First-principles data

formula & functional & remark & result \\
\hline
single Ag adatom at an A step (with a square microfacet) of Ru(0001) & transition-state theory on RPBE with PBEsol's prefactor & the same calculation in r2SCAN+rVV10 missed its lab check on barriers & Γ_edge per path for hops along the step foot at 25 °C 4.3e+08 s⁻¹; Γ_edge per path for hops along the step foot at 100 °C 2.5e+09 s⁻¹; Γ_edge per path for hops along the step foot at 250 °C 1.9e+10 s⁻¹; Γ_edge per path for hops along the step foot at 400 °C 5.9e+10 s⁻¹ \\
single manganese adatom at the B-type step edge, with its triangular microfacet, on platinum (111) & transition-state theory on PBEsol & the same calculation in r2SCAN+rVV10 missed its lab check on barriers & Γ_edge per path for hops along the step foot at 25 °C 4.1e+06 s⁻¹; Γ_edge per path for hops along the step foot at 100 °C 5.9e+07 s⁻¹; Γ_edge per path for hops along the step foot at 250 °C 1.2e+09 s⁻¹; Γ_edge per path for hops along the step foot at 400 °C 6.5e+09 s⁻¹ \\
Bi/Rh(100), single adatom at a close-packed step & transition-state theory on r2SCAN+rVV10 with PBEsol's prefactor & this method missed its lab check on barriers; the program warned about an electronic state; the slab's magnetism may be an artefact & Γ_edge per path for hops along the step foot at 25 °C 3300 s⁻¹; Γ_edge per path for hops along the step foot at 100 °C 190000 s⁻¹; Γ_edge per path for hops along the step foot at 250 °C 2e+07 s⁻¹; Γ_edge per path for hops along the step foot at 400 °C 2.7e+08 s⁻¹ \\
Ag/Ni(100), single adatom at a close-packed step & transition-state theory on RPBE & the same calculation in r2SCAN+rVV10 missed its lab check on barriers & Γ_edge per path for hops along the step foot at 25 °C 3.5e+09 s⁻¹; Γ_edge per path for hops along the step foot at 100 °C 1.2e+10 s⁻¹; Γ_edge per path for hops along the step foot at 250 °C 5.3e+10 s⁻¹ \\
single rhodium adatom at the B-type step edge, with its triangular microfacet, on hafnium (0001) & transition-state theory on RPBE with PBEsol's prefactor & the same calculation in r2SCAN+rVV10 missed its lab check on barriers; the program warned about an electronic state; only a scale, as the barrier is under 3 kT & Γ_edge per path for hops along the step foot at 250 °C 1.4e+11 s⁻¹; Γ_edge per path for hops along the step foot at 400 °C 2.5e+11 s⁻¹ \\
Ir/W(110), single adatom at a close-packed step & transition-state theory on PBEsol with r2SCAN+rVV10's prefactor & the same calculation in r2SCAN+rVV10 missed its lab check on barriers & Γ_edge per path for hops along the step foot at 25 °C 1.9 s⁻¹; Γ_edge per path for hops along the step foot at 100 °C 500 s⁻¹; Γ_edge per path for hops along the step foot at 250 °C 290000 s⁻¹; Γ_edge per path for hops along the step foot at 400 °C 9.8e+06 s⁻¹ \\
a single Ti adatom at an A step (with a square microfacet) of Ag(111) & transition-state theory on RPBE with r2SCAN+rVV10's prefactor & the same calculation in r2SCAN+rVV10 missed its lab check on barriers; the adatom is metastable, as it's lower once it enters or rearranges the surface & Γ_edge per path for hops along the step foot at 25 °C 8.5e+07 s⁻¹; Γ_edge per path for hops along the step foot at 100 °C 7.1e+08 s⁻¹; Γ_edge per path for hops along the step foot at 250 °C 8e+09 s⁻¹; Γ_edge per path for hops along the step foot at 400 °C 3.1e+10 s⁻¹ \\
a single Rh adatom at an A step (with a square microfacet) of Pd(111) & transition-state theory on PBEsol & the same calculation in r2SCAN+rVV10 missed its lab check on barriers; the adatom is metastable, as it's lower once it enters or rearranges the surface & Γ_edge per path for hops along the step foot at 25 °C 9.7 s⁻¹; Γ_edge per path for hops along the step foot at 100 °C 2100 s⁻¹; Γ_edge per path for hops along the step foot at 250 °C 960000 s⁻¹; Γ_edge per path for hops along the step foot at 400 °C 2.9e+07 s⁻¹ \\
Hf/Ir(100), single adatom at a close-packed step & transition-state theory on PBEsol with r2SCAN+rVV10's prefactor & the same calculation in r2SCAN+rVV10 missed its lab check on barriers & Γ_edge per path for hops along the step foot at 25 °C 1.2 s⁻¹; Γ_edge per path for hops along the step foot at 100 °C 370 s⁻¹; Γ_edge per path for hops along the step foot at 250 °C 250000 s⁻¹; Γ_edge per path for hops along the step foot at 400 °C 9.3e+06 s⁻¹ \\